an isolated pair of neutral He and V atoms, lowest electronic state found, head-on collision, by centre-of-mass energy; scalar-relativistic MP2 (remark: not checked against measurements); closest-approach distance at 1 eV: 1.539 Å; closest-approach distance at 3 eV: 1.307 Å; closest-approach distance at 10 eV: 1.054 Å; closest-approach distance at 30 eV: 0.805 Å; closest-approach distance at 100 eV: 0.544 Å; closest-approach distance at 300 eV: 0.3659 Å
O–Ti pair (neutral atoms, isolated), lowest electronic state found, head-on collision, by centre-of-mass energy; scalar-relativistic ωB97M-V (remark: not checked against measurements); closest-approach distance at 1000 eV: 0.3622 Å; closest-approach distance at 3000 eV: 0.2232 Å
Sc–Hg pair (neutral atoms, isolated), lowest electronic state found, head-on collision, by centre-of-mass energy; scalar-relativistic Hartree-Fock (remark: not checked against measurements); closest-approach distance at 1000 eV: 0.643 Å; closest-approach distance at 3000 eV: 0.4552 Å
Zr–Sb pair (neutral atoms, isolated), lowest electronic state found, head-on collision, by centre-of-mass energy; scalar-relativistic PBE0 (remark: not checked against measurements); closest-approach distance at 1 eV: 2.039 Å; closest-approach distance at 3 eV: 1.954 Å; closest-approach distance at 10 eV: 1.776 Å; closest-approach distance at 30 eV: 1.530 Å; closest-approach distance at 100 eV: 1.225 Å; closest-approach distance at 300 eV: 0.950 Å
Ba–Os pair (neutral atoms, isolated), lowest electronic state found, head-on collision, by centre-of-mass energy; scalar-relativistic CCSD(T) (remark: not checked against measurements; less sure, as one determinant describes the pair poorly); closest-approach distance at 300 eV: 1.021 Å
Ne–In pair (neutral atoms, isolated), lowest electronic state found, head-on collision, by centre-of-mass energy; scalar-relativistic MP2 (remark: not checked against measurements); closest-approach distance at 1000 eV: 0.4958 Å; closest-approach distance at 3000 eV: 0.3259 Å
N–Ru pair (neutral atoms, isolated), lowest electronic state found, head-on collision, by centre-of-mass energy; scalar-relativistic ωB97M-V (remark: not checked against measurements); closest-approach distance at 1 eV: 1.239 Å; closest-approach distance at 3 eV: 1.203 Å; closest-approach distance at 10 eV: 1.116 Å; closest-approach distance at 30 eV: 0.985 Å; closest-approach distance at 100 eV: 0.804 Å; closest-approach distance at 300 eV: 0.627 Å
Ba–Ta pair (neutral atoms, isolated), lowest electronic state found, head-on collision, by centre-of-mass energy; scalar-relativistic CCSD(T) (remark: not checked against measurements; lacks spin-orbit coupling, which matters here); closest-approach distance at 30 eV: 1.575 Å; closest-approach distance at 100 eV: 1.279 Å
Na–Zr pair (neutral atoms, isolated), lowest electronic state found, head-on collision, by centre-of-mass energy; scalar-relativistic ωB97M-V (remark: not checked against measurements); closest-approach distance at 1000 eV: 0.4839 Å; closest-approach distance at 3000 eV: 0.3156 Å
B–C pair (neutral atoms, isolated), lowest electronic state found, head-on collision, by centre-of-mass energy; scalar-relativistic r2SCAN (remark: not checked against measurements); closest-approach distance at 1 eV: 1.040 Å; closest-approach distance at 3 eV: 0.998 Å; closest-approach distance at 10 eV: 0.894 Å; closest-approach distance at 30 eV: 0.732 Å; closest-approach distance at 100 eV: 0.4915 Å; closest-approach distance at 300 eV: 0.3149 Å
Te–Tl pair (neutral atoms, isolated), lowest electronic state found, head-on collision, by centre-of-mass energy; scalar-relativistic Hartree-Fock (remark: not checked against measurements; lacks spin-orbit coupling, which matters here); closest-approach distance at 1 eV: 2.208 Å; closest-approach distance at 3 eV: 2.072 Å; closest-approach distance at 10 eV: 1.846 Å; closest-approach distance at 30 eV: 1.592 Å; closest-approach distance at 100 eV: 1.301 Å
Cu–Hf pair (neutral atoms, isolated), lowest electronic state found, head-on collision, by centre-of-mass energy; scalar-relativistic Hartree-Fock (remark: not checked against measurements; lacks spin-orbit coupling, which matters here); closest-approach distance at 3 eV: 1.964 Å; closest-approach distance at 10 eV: 1.614 Å; closest-approach distance at 30 eV: 1.337 Å; closest-approach distance at 100 eV: 1.074 Å
He–Hf pair (neutral atoms, isolated), lowest electronic state found, head-on collision, by centre-of-mass energy; scalar-relativistic MP2 (remark: not checked against measurements); closest-approach distance at 300 eV: 0.4666 Å; closest-approach distance at 1000 eV: 0.2947 Å; closest-approach distance at 3000 eV: 0.1816 Å
S–Cr pair (neutral atoms, isolated), lowest electronic state found, head-on collision, by centre-of-mass energy; scalar-relativistic ωB97M-V (remark: not checked against measurements); closest-approach distance at 1 eV: 1.602 Å; closest-approach distance at 3 eV: 1.526 Å; closest-approach distance at 10 eV: 1.371 Å; closest-approach distance at 30 eV: 1.166 Å; closest-approach distance at 100 eV: 0.908 Å; closest-approach distance at 300 eV: 0.693 Å
an isolated pair of neutral B and Ne atoms, lowest electronic state found, head-on collision, by centre-of-mass energy; scalar-relativistic MP2 (remark: not checked against measurements); closest-approach distance at 1 eV: 1.777 Å; closest-approach distance at 3 eV: 1.358 Å; closest-approach distance at 10 eV: 1.009 Å; closest-approach distance at 30 eV: 0.788 Å; closest-approach distance at 100 eV: 0.578 Å; closest-approach distance at 300 eV: 0.401 Å
an isolated pair of neutral N and S atoms, lowest electronic state found, head-on collision, by centre-of-mass energy; scalar-relativistic ωB97M-V (remark: not checked against measurements); closest-approach distance at 1000 eV: 0.3174 Å; closest-approach distance at 3000 eV: 0.1874 Å
Na–Sr pair (neutral atoms, isolated), lowest electronic state found, head-on collision, by centre-of-mass energy; scalar-relativistic r2SCAN (remark: not checked against measurements); closest-approach distance at 1 eV: 2.595 Å; closest-approach distance at 3 eV: 2.087 Å; closest-approach distance at 10 eV: 1.634 Å; closest-approach distance at 30 eV: 1.299 Å; closest-approach distance at 100 eV: 0.950 Å; closest-approach distance at 300 eV: 0.700 Å
Ne–Ir pair (neutral atoms, isolated), lowest electronic state found, head-on collision, by centre-of-mass energy; scalar-relativistic Hartree-Fock (remark: not checked against measurements); closest-approach distance at 300 eV: 0.733 Å; closest-approach distance at 1000 eV: 0.521 Å; closest-approach distance at 3000 eV: 0.3563 Å
Rh–Te pair (neutral atoms, isolated), lowest electronic state found, head-on collision, by centre-of-mass energy; scalar-relativistic Hartree-Fock (remark: not checked against measurements); closest-approach distance at 1 eV: 2.106 Å; closest-approach distance at 3 eV: 1.979 Å; closest-approach distance at 10 eV: 1.753 Å; closest-approach distance at 30 eV: 1.510 Å; closest-approach distance at 100 eV: 1.234 Å; closest-approach distance at 300 eV: 0.975 Å
Nb–Au pair (neutral atoms, isolated), lowest electronic state found, head-on collision, by centre-of-mass energy; scalar-relativistic r2SCAN (remark: not checked against measurements); closest-approach distance at 1 eV: 1.935 Å; closest-approach distance at 3 eV: 1.851 Å; closest-approach distance at 10 eV: 1.679 Å; closest-approach distance at 30 eV: 1.463 Å; closest-approach distance at 100 eV: 1.200 Å; closest-approach distance at 300 eV: 0.966 Å
an isolated pair of neutral F and La atoms, lowest electronic state found, head-on collision, by centre-of-mass energy; scalar-relativistic Hartree-Fock (remark: not checked against measurements); closest-approach distance at 1 eV: 1.527 Å; closest-approach distance at 3 eV: 1.474 Å; closest-approach distance at 10 eV: 1.341 Å; closest-approach distance at 30 eV: 1.159 Å; closest-approach distance at 100 eV: 0.937 Å; closest-approach distance at 300 eV: 0.727 Å
Ti–Ga pair (neutral atoms, isolated), lowest electronic state found, head-on collision, by centre-of-mass energy; scalar-relativistic r2SCAN (remark: not checked against measurements); closest-approach distance at 300 eV: 0.742 Å; closest-approach distance at 1000 eV: 0.525 Å; closest-approach distance at 3000 eV: 0.3641 Å
Ca–Cs pair (neutral atoms, isolated), lowest electronic state found, head-on collision, by centre-of-mass energy; scalar-relativistic PBE0 (remark: not checked against measurements); closest-approach distance at 1 eV: 2.927 Å; closest-approach distance at 3 eV: 2.392 Å; closest-approach distance at 10 eV: 1.930 Å; closest-approach distance at 30 eV: 1.561 Å; closest-approach distance at 100 eV: 1.185 Å; closest-approach distance at 300 eV: 0.883 Å
F–Au pair (neutral atoms, isolated), lowest electronic state found, head-on collision, by centre-of-mass energy; scalar-relativistic PBE0 (remark: not checked against measurements); closest-approach distance at 1000 eV: 0.511 Å; closest-approach distance at 3000 eV: 0.3475 Å
Y–Xe pair (neutral atoms, isolated), lowest electronic state found, head-on collision, by centre-of-mass energy; scalar-relativistic r2SCAN (remark: not checked against measurements); closest-approach distance at 1 eV: 2.653 Å; closest-approach distance at 3 eV: 2.335 Å; closest-approach distance at 10 eV: 1.978 Å; closest-approach distance at 30 eV: 1.647 Å; closest-approach distance at 100 eV: 1.285 Å; closest-approach distance at 300 eV: 0.975 Å
O–Hg pair (neutral atoms, isolated), lowest electronic state found, head-on collision, by centre-of-mass energy; scalar-relativistic PBE0 (remark: not checked against measurements); closest-approach distance at 1 eV: 1.655 Å; closest-approach distance at 3 eV: 1.527 Å; closest-approach distance at 10 eV: 1.352 Å; closest-approach distance at 30 eV: 1.159 Å; closest-approach distance at 100 eV: 0.922 Å; closest-approach distance at 300 eV: 0.707 Å
B–As pair (neutral atoms, isolated), lowest electronic state found, head-on collision, by centre-of-mass energy; scalar-relativistic CCSD(T) (remark: not checked against measurements); closest-approach distance at 1000 eV: 0.3459 Å; closest-approach distance at 3000 eV: 0.2081 Å
isolated system of two neutral krypton atoms, lowest electronic state found, head-on collision, by centre-of-mass energy; scalar-relativistic ωB97M-V (remark: the same calculation in r2SCAN missed its lab check on noble gases' repulsion below 80 eV); closest-approach distance at 1000 eV: 0.624 Å; closest-approach distance at 3000 eV: 0.439 Å
Ga–Zr pair (neutral atoms, isolated), lowest electronic state found, head-on collision, by centre-of-mass energy; scalar-relativistic CCSD(T) (remark: not checked against measurements); closest-approach distance at 1 eV: 2.005 Å; closest-approach distance at 30 eV: 1.370 Å; closest-approach distance at 100 eV: 1.080 Å; closest-approach distance at 300 eV: 0.831 Å; closest-approach distance at 1000 eV: 0.611 Å; closest-approach distance at 3000 eV: 0.4314 Å
an isolated pair of neutral Sb and Re atoms, lowest electronic state found, head-on collision, by centre-of-mass energy; scalar-relativistic Hartree-Fock (remark: not checked against measurements); closest-approach distance at 1000 eV: 0.750 Å; closest-approach distance at 3000 eV: 0.552 Å
Mn–I pair (neutral atoms, isolated), lowest electronic state found, head-on collision, by centre-of-mass energy; scalar-relativistic r2SCAN (remark: not checked against measurements); closest-approach distance at 1 eV: 1.924 Å; closest-approach distance at 3 eV: 1.825 Å; closest-approach distance at 10 eV: 1.637 Å; closest-approach distance at 30 eV: 1.407 Å; closest-approach distance at 100 eV: 1.120 Å; closest-approach distance at 300 eV: 0.867 Å
Cl–Ru pair (neutral atoms, isolated), lowest electronic state found, head-on collision, by centre-of-mass energy; scalar-relativistic r2SCAN (remark: not checked against measurements); closest-approach distance at 1000 eV: 0.553 Å; closest-approach distance at 3000 eV: 0.379 Å